First-principles data

TiMoN₂ in No. 59 | r2SCAN | atomic volume 9.7 Å³/atom
CdZn36Mn2PtTe40 in P1 | r2SCAN | formation enthalpy -0.54 eV per atom
BaPrAlTiO6 in P21/m | r2SCAN (remark: 4f moments left out) | magnetic moment 0.00 μB/atom
Cs₂Th₂As₃ in No. 166 | r2SCAN+rVV10 | formation enthalpy -1.15 eV per atom
ThHfO₄ in No. 115 | r2SCAN | formation enthalpy -3.86 eV per atom
SrSiO₂(OH)₂ in No. 43 | r2SCAN | magnetic moment 0.00 μB/atom
LaDyO2Cl2 in Pmma | r2SCAN+rVV10 | incompressibility 86 GPa
LiCu₂TaS₄ in No. 111 | r2SCAN+rVV10 | magnetic moment 0.00 μB/atom
Tl₂MoO₆ in No. 150 | HSE06 | calculated E_gap 2.55 eV
MgBe₂F₆ in No. 15 | r2SCAN | formation enthalpy -3.55 eV per atom
Ca₂FeO₃I in No. 129 | r2SCAN+rVV10 | calculated direct band gap 2.00 eV
Co₂NbGe in No. 225, elements: metals | r2SCAN | minimum swap energy ΔE_swap over pairs of unlike atoms 0.62 eV
NaBiTiO₄ in No. 57 | r2SCAN+rVV10 | magnetic moment 0.00 μB/atom
Na₂Ni₃Ge₅ in No. 72 | r2SCAN+rVV10 | atomic volume 15.9 Å³/atom
Al₂Te₂Se in No. 44, Zn atom occupying an Al lattice site | the study of a defect (r2SCAN+rVV10, against HSE06's band edges, with one trapped carrier's self-interaction removed) | energy of formation of the defect with the Fermi energy at the gap centre, in the growth limit that favours it 0.35 eV
Li₇Cu(SO₄)₄·4H₂O in No. 1 | r2SCAN | atomic volume 10.3 Å³/atom
Ni₂GaSi₃ in No. 115 | r2SCAN | formation enthalpy -0.38 eV per atom
ErHfN2 in R-3m | r2SCAN | shear modulus G 173 GPa | modulus of elasticity in tension 417 GPa
YTiNbO₆ in No. 14 | DD-r2SCANH with spin-orbit coupling | calculated E_gap 5.59 eV
Ge₃Ir₂Te₃ in No. 148, H interstitial | the study of a defect (r2SCAN+rVV10, against HSE06's band edges) | energy of formation of the defect with the Fermi energy at the gap centre, in the growth limit that favours it 1.06 eV
alpha-MoO₃·H₂O | r2SCAN+rVV10 | stabilization energy due to electron self-trapping 0.60 eV | electron polaron level depth (E_CBM − ε_pol) 1.49 eV | E_CBM − E_level for an electron self-trapped on molybdenum 1.49 eV
Bi4HgW3O16 in Cc, (100) surface, on: cation | r2SCAN | E_ads(H₂O) on a metal or metalloid ion -1.08 eV | E_ads(NH₃) on a metal or metalloid ion -1.28 eV | adsorption energy difference (H₂O minus NH₃) at a metal or metalloid cation site 0.19 eV
SmCu(CN2)2 in R-3m | r2SCAN | formation enthalpy -0.41 eV per atom
RaNbO₃ in No. 221 | r2SCAN+rVV10 | shear modulus G 104 GPa | modulus of elasticity in tension 264 GPa